Computed values

| compound | case | method | remark | out-of-plane E-field in the film (negative if depolarizing) [MV/cm] |
|---|---|---|---|---|
| a shorted capacitor of polar (Pca21) Hf0.5Zr0.5O2 (111) between Ir(111) electrodes | 8 cation planes thick, ordered alloy, fcc Ir strained to fit the film, abrupt single-domain model, polarization counted from cubic fluorite | RPBE on r2SCAN+rVV10 geometries | not checked against measurements | 0.6 |
| short-circuited Mo(110)/Hf0.5Zr0.5O2(001)/Mo(110) capacitor with a polar Pca2_1 film | 8 cation planes thick, ordered alloy, bcc Mo strained to fit the film, single domain, polarization counted from cubic fluorite, with Si in place of all the outermost cations at its top interface, polarized away from the top interface | r2SCAN+rVV10 | not checked against measurements | -0.1 |
| shorted metal-ferroelectric-metal structure of Pca2_1 Hf0.5Zr0.5O2(001) with Ti-terminated TiN(111) as top and bottom electrodes | 8 cation planes thick, ordered alloy, rock-salt TiN strained to fit the film, abrupt single-domain model, polarization counted from cubic fluorite, with 1/6 O added for each outermost cation at its top interface, polarized away from the top interface | r2SCAN+rVV10 | not checked against measurements; the film became distorted at an interface | -1.6 |
| shorted capacitor of wurtzite Al0.67Sc0.33N (0001) on Pt(111) and under Ti-ended TiN(111) | 8 cation planes thick, ordered alloy with zigzag chains of the rarer cation, fcc Pt and rock-salt TiN strained to fit the film, abrupt single-domain model, polarized toward the top interface | PBEsol on r2SCAN+rVV10 geometries | not checked against measurements; the top electrode is strained by up to 5.6% | -0.8 |